Ga₂TeSe, two-dimensional crystal by HSE06 (remark: doubtful) -> conduction band minimum below the vacuum level 3.8 eV
Al₂LaBaSi₂ [P6mm, hexagonal], m/n superlattice, m = 1, n = 1 by PET-OMAD-S (machine-learned potential) -> arithmetic mean of the Voigt and Reuss shear moduli 32.75 GPa, Hill Young's modulus EH 80.64 GPa, ω_max(Γ) of the simulation cell 396.8 1/cm
SnCsClIBr [P4/mmm, tetragonal], m/n superlattice, m = 1, n = 1 by r²SCAN -> ρ 3.996 g/cc, mean nearest-neighbour distance 3.120 Å, lattice constant a 6.096 Å, c 11.04 Å, average distance from I to its 2 nearest neighbors 3.048 Å, average distance from Br to its 2 nearest neighbors 3.048 Å
GaInPAs [P3m1, trigonal] by PBEsol -> lattice constant a 4.061 Å, c 13.44 Å, ρ 5.024 g/cc, mean nearest-neighbour distance 2.464 Å, average distance from As to its 4 nearest neighbors 2.526 Å
NiV₆Si [Pm-3, cubic], m/n superlattice, m = 1, n = 1 by PBEsol -> ρ 6.505 g/cc, mean nearest-neighbour distance 2.378 Å, lattice constant a 4.644 Å, average distance from Ni to its 12 nearest neighbors 2.592 Å, average distance from Si to its 12 nearest neighbors 2.600 Å
PtSSe, two-dimensional crystal, bilayer, 180° twist, Se on top of Se by LDA (remark: doubtful) -> ionization energy 6.0 eV
ZnMgSrN₂ [P2/m, monoclinic], m/n superlattice, m = 1, n = 1 by PET-OMat-S (machine-learned potential) -> ΔHf -0.5 eV atom⁻¹
SnS2, sheet, two layers, parallel, S over Sn by PBE+D3(BJ) -> ionization energy 6.7 eV
3R-MoSSe [R3m, rhombohedral] by PET-OMat-S+D3(BJ) (machine-learned potential) -> ΔHf -0.8 eV atom⁻¹
ZnSnSe₂, two-dimensional crystal, bilayer, parallel stacking, Se over Zn by LDA -> theoretical VBM–CBM gap 0.5 eV
Mg2CdP2 [P-4m2] by PBE+D3 -> atomic volume 20 Å³/atom
Ni₂Pd₂Co₂FeMn [Pmmm, orthorhombic], m/n superlattice, m = 1, n = 1 by r2SCAN+rVV10 -> mean density of states in a window of roughly ±0.4 eV centred on EF 0.647 states/eV per atom, spin polarization near EF -56.67 %, maximum atom-resolved spin moment 3.672 Bohr magnetons